First-principles data

| Formula | Space group | Case | Functional | Result |
|---|---|---|---|---|
| rhombohedral InGaScAlSe6 | R3 | - | SevenNet-l3i5 (machine-learned potential) | average volume per atom 23.7 Å³ per atom |
| niobium(IV) selenide (NbSe2) | - | isolated sheet | r2SCAN meta-GGA | work function φ 5.69 eV |
| CoNiSn4 | P4/nmm | - | MACE-MPA-0 (machine-learned potential) | lowest optical-branch frequency at the BZ center (negative for an imaginary mode) 44.81 cm^-1 |
| moly disulfide (MoS2) | - | isolated sheet | HSE06 hybrid DFT | ionization potential 6.37 eV |
| monoclinic In4BP5 | Cm | under biaxial strain of +2% in the (001) plane, other dimensions fixed | PBE+D3(BJ) | theoretical E_gap 0.40 eV |
| ZrSiC2 | P3m1 | - | RPBE | effective mass of electrons 0.92 m₀ |
| Cd4S3Se | P3m1 | - | SevenNet-l3i5 (machine-learned potential) | Voigt–Reuss–Hill shear modulus 15.16 GPa; polycrystalline Young's modulus (Hill) 41.42 GPa; single-crystal elastic constant C11 72.36 GPa; single-crystal elastic constant C12 43.51 GPa; single-crystal elastic constant C13 37.12 GPa; single-crystal elastic constant C33 81.84 GPa |
| HfTi2NbN4 | P2/m | at 4 GPa | DFT (PBEsol) | maximum first-shell bond length around titanium 2.122 Å; change in cell volume -1.292 % |